First-principles data

With HISS, we obtain for an Si₂=S• centre in place of the Si₂=N• dangling bond near the interface of Si3N4 on the polar faces of GaN (5.4 Å into the amorphous Si3N4 from interface 1, the Ga face, (0001), of GaN against Si3N4) (remark: one site in one model; shallow levels aren't counted) a charge state with minimum formation energy at the GaN VBM of 1 e and a stable defect charge state at EF = EC of GaN of 0.00 e. Calculations on the V_GaH_2 complex near the Al2O3/GaN(0001) interface (0.8 Å into the GaN from interface 1, the Ga face, (0001), of GaN against Al2O3) with HSE06 (remark: one site in one model; shallow levels aren't counted; includes a wider rearrangement of the stack) yield a charge state with minimum formation energy at the GaN VBM of 5 e and a stable defect charge state at EF = EC of GaN of -1 e. With r2SCAN, we obtain for interstitial O near the interface of HfO2 on GaN(0001) (3.5 Å into the amorphous HfO2 from interface 1, the Ga face, (0001), of GaN against HfO2, bonded to 3 Hf + 1 O at charge 0, bonded to 4 Hf at charge -2) (remark: one site in one model; shallow levels aren't counted; includes a wider rearrangement of the stack) a charge state with minimum formation energy at the GaN VBM of 0.00 e and a stable defect charge state at EF = EC of GaN of -2 e. Calculations on a Ga vacancy near the interface of Al2SiO5 on GaN(0001) (3.5 Å into the GaN from interface 1, the Ga face, (0001), of GaN against Al2SiO5) with r2SCAN (remark: one site in one model; shallow levels aren't counted; the defect moves or rebonds away from this site; includes a wider rearrangement of the stack) yield a charge state with minimum formation energy at the GaN VBM of 4 e and a stable defect charge state at EF = EC of GaN of -3 e.